Computed values

HSE run on wurtzite aluminum nitride, interstitial S diffusion, path: the lowest for long-range travel within one plane, charge -2 (remark: depends on the cell's size; a rival form or path lies close; not checked against measurements) finished: migration volume (positive if pressure raises the barrier) = 6.1 Å³, slope of the migration barrier with tensile biaxial strain in the (001) plane = 128 meV/%, slope of the migration barrier with tensile strain under uniaxial stress along [100] (minimum over orientations) = 9 meV/%, slope of the migration barrier with tensile strain under uniaxial stress along [100] (maximum over orientations) = 74 meV/%
r²SCAN-D4//PBE0-D3(BJ) run on the gas-phase reaction In(NMe2)3 → InH(NMe2)2 + MeN=CH2 (remark: not checked against measurements) finished: reaction enthalpy at 298 K = 81.6 kJ/mol
r²SCAN run on amorphous InGaZnO4 of low density (5.53 g/cm³), O atom (bonded to 4 In; 3.01 Å from the defect) at interstitial H (charge +1; as a hydroxyl; nearest metals Zn at 2.5 Å, In at 2.6 Å, In at 2.6 Å, In at 2.7 Å and Ga at 2.9 Å) (remark: not checked against measurements; a learned potential made the glass; without the cell's charged background, about 0.2 eV higher per unit of positive charge; with the core hole its sign may differ) finished: initial-state O 1s binding-energy shift (relative to its element's mean in the defect-free film) = 0.17 eV, initial-state O 1s binding-energy shift (relative to the same atom without the defect) = 0.32 eV
GGA-PBEsol run on cluster of 2 ruthenium atoms on the otherwise adsorbate-free (110) face of rutile TiO2, best structure from the search, no reaction with the substrate (remark: the same calculation in r2SCAN+rVV10 missed its lab check; depends on the slab's thickness) finished: binding energy per atom against isolated adatoms (positive if bound) = 1.24 eV, energy to detach one atom as an isolated adatom = 2.47 eV, energy per atom relative to the bulk metal = 3.23 eV, binding energy per atom against free atoms (positive if bound) = 4.54 eV
r²SCAN run on amorphous oxide of Ga and Zn in the atomic ratio 2:1, O atom (bonded to 2 Ga and 1 Zn at 1.80 to 1.98 Å), pristine structure from quench run 1 (remark: such values missed their lab check; a learned potential made the glass; the sign means little, as η is near 1) finished: quadrupole coupling C_Q of ¹⁷O = 4.83 MHz, field-gradient asymmetry η = 0.96
ωB97M-V/C-PCM//B3LYP-D4 run on oxidation of Ge(OH)3–SnH3 (GeSn model cluster) at the Ge–Sn bond by CH3COOOH(aq), 1 M etchant, +3 explicit H2O, multi-step oxidation (remark: this method missed its lab check; the change with temperature is unreliable; B3LYP-D4 and ωB97M-V disagree, so the saddle may be misplaced) finished: log10 of the Eyring rate per bond in s⁻¹ (80 °C, 1 mol/L of etchant) = -1.9
r²SCAN + T-matrix and Boltzmann transport run on cubic aluminum arsenide, P atom occupying an Al lattice site (PAl), [defect] = 1×10²⁰ cm⁻³, q = +2, ignoring scattering from mobile carriers (remark: this method missed its lab check on dopants that give free carriers) finished: mean phonon-defect scattering rate from the mass change alone (0.5 THz) = 4.4e-05 ns⁻¹, mean phonon-defect scattering rate from the mass change alone (1 THz) = 0.00080 ns⁻¹, mean phonon-defect scattering rate from the mass change alone (1.5 THz) = 0.0050 ns⁻¹, mean phonon-defect scattering rate from the mass change alone (2 THz) = 0.023 ns⁻¹, mean phonon-defect scattering rate from the mass change alone (3 THz) = 0.24 ns⁻¹, mean phonon-defect scattering rate from the mass change alone (4 THz) = 0.21 ns⁻¹
optB88-vdW//rev-vdW-DF2 run on adsorbed CH2CH on Mo(110) with preadsorbed O at 8.0 atoms/nm², supercell area of 1.12 nm² (remark: the same calculation in rev-vdW-DF2 missed its lab check on clean surfaces; the layer rearranges into a higher form than its reference, and a lower one may exist; an adsorbed state may be short-lived) finished: change in adsorption energy from the clean surface (positive if weaker) = 0.87 eV
rev-vdW-DF2//r²SCAN+rVV10 run on bare TiN(100), reaction OctSH → C8H17S* + H* (by S-H scission, with the H going to the surface's N; OctSH = 1-octanethiol), 1.78 nm² cell (remark: not checked against measurements) finished: reaction energy (from the separated reactants to the adsorbed products) = -1.28 eV
rev-vdW-DF2 run on otherwise H-passivated Si(001)-(2×1) surface, band of the antisymmetric deformation of CH3 bonded to Ge (2 modes per cell) at the reacting site after the step SiH3CH3(g) → SiH3* + CH3* (at neighbouring atoms of two dimers in one row (bare Ge and bare Ge)), 2.4 nm² surface cell (remark: the product may have lower forms) finished: harmonic wavenumber (intensity-weighted mean) = 1402 cm-1
HSE run on β-Si3N4 (P63/m), Ti on Si's site next to interstitial H, charge -2, spin 1/2, about Cs symmetry, nucleus: N with 2 Si at 1.62 to 1.67 Å and 1 Ti at 1.98 Å, 1.98 Å from the atom with the most spin, mean of 2 alike finished: net p spin on the atom (in its PAW sphere) = 0.006 electrons
rev-vdW-DF2//r²SCAN+rVV10 run on pristine Rh(111) surface, reaction H2 → H* + H* (dissociative adsorption), 0.99 nm² supercell (remark: r2SCAN+rVV10 missed its lab check on barriers; its electronic state is in doubt; r2SCAN+rVV10's magnetism here may be an artefact) finished: activation barrier (from the adsorbed state) = 0.02 eV, transition-state energy (relative to the separated reactants) = -0.44 eV, reverse barrier = 0.57 eV